Hf4CN2 (100) surface [I-4m2, #119], t_film = 6.8 Å by GGA-PBEsol => DOS within ~0.2 eV of EF 0.375 states/eV per atom
1T-TaS2 [P-3m1, #164], isolated sheet, 1L by r2SCAN+D3(BJ) => cleaving energy 0.5 J m⁻²
MnGa4 [R-3m] by GGA-PBEsol => unit cell dimension a 7.831 angstrom, lattice parameter c 4.791 angstrom
Cu3AgIn4S8 [C2, #5] by GGA-PBE (remark: doubtful: it includes the strain energy of another functional's geometry) => energy of mixing ΔE_mix (reference states: AgInS2 and CuInS2, both in space group Ama2) 2.493 meV/atom
In6Al (100) surface [C2/m, #12], t_film = 5.8 Å by LDA => calculated electronic band gap 0.0 eV
PbSnSSe [R3m, #160] by WC => stiffness matrix element C44 51.84 GPa, polycrystalline Poisson's ratio ν (Hill average) 0.264, longitudinal sound speed in the polycrystalline material 3.862 km s⁻¹, aggregate shear-wave velocity VS 2.187 km s⁻¹, Debye temperature from elastic constants 242.7 K
SnSi3 (100) surface [C2/m, #12], hydrogen-terminated film, 9.9 Å thick by r²SCAN => slab thickness between the outermost non-H nuclei 7.656 angstrom, shortest distance between non-H atoms 2.350 angstrom
Sn4As3 [R-3m, #166] by r²SCAN => DOS within ~0.4 eV of EF 0.305 states/eV per atom
In2SbAs [I-42d, #122] by GGA-PBEsol (remark: doubtful: the cell and its end members may not have kept one structure) => energy of mixing ΔE_mix (reference states: InSb and InAs, both in space group I-4m2) -3.129 meV/atom
ScNbSi2 [Pmn2_1, #31] by GGA-PBE (remark: doubtful) => G_VRH 94.25 GPa, Young's modulus (Voigt–Reuss–Hill average) 230.4 GPa, polycrystalline Poisson's ratio ν (Hill average) 0.222, longitudinal sound speed in the polycrystalline material 7.366 km s⁻¹, aggregate shear-wave velocity VS 4.403 km s⁻¹, Debye temperature from elastic constants 569.0 K
LaY3P4 (100) surface [I4/mmm, #139], t_film = 14.4 Å by GGA-PBE => surface energy 0.6 J m⁻²
InP, slab cut parallel to the (110) plane, film thickness ~10 Å by AM05 => calculated Eg^dir 1.141 eV